First-principles data

monoclinic AlNbO4 (space group C2/m), (110) surface, 7.2 Å film
functional: mTASK
calculated band gap: 5.1 eV

Ti5Ta5Si6 (space group Amm2), neutral Ta vacancy (next to 5 Si, 4 Ta and 6 Ti), supercell of 32 atoms
functional: r2SCAN
mean outward shift of the defect site's first shell of neighbours: 0.016 Å
largest shift of a host atom: 0.225 Å

(110)-oriented Rb2Pt3S4 surface (space group Fmmm), film thickness 8.3 Å
functional: SevenNet-0 (machine-learned potential)
surface energy: 0.5 J/m²

ordered Cd0.5Hg0.5Te (space group P3m1), substitutional In impurity at the Cd site (site 3 of 3), 1 out of 9
functional: PET-OMAD-S+D3(BJ) (machine-learned potential)
substitution energy: 0.2 eV

Cd2TaPd9 (space group P4/mmm)
functional: HSE06
density of states within about 0.4 eV of the Fermi level: 0.410 states/eV per atom

Mg3HfTi2N6 (space group C2/m), (010) surface, 13.8 Å film
functional: LDA
ionization potential: 4.7 eV

(110)-oriented LaIr2Al3 surface (space group Cmcm), film thickness 12.3 Å
functional: PBEsol
density of states within about 0.2 eV of the Fermi level: 0.554 states/eV per atom

Ta2W3 (space group R-3m)
functional: r2SCAN
volume: 17 Å³ per atom

(11-20)-oriented YCuS2 surface (space group P3m1), film thickness 7.7 Å
functional: PBEsol
calculated band gap: 1.6 eV

(11-20)-oriented CsLaTe2 surface (space group R3m), film thickness 11.7 Å
functional: SG4
calculated band gap: 1.5 eV

In2Sb2Se3Te3 (space group C2/m), 2D slab, 2 layers thick
functional: rVV10
electron affinity: 5.0 eV

Zr6AlGaN2 (space group Amm2)
functional: r2SCAN
mean distance from Ga to its 8 nearest neighbours: 2.881 Å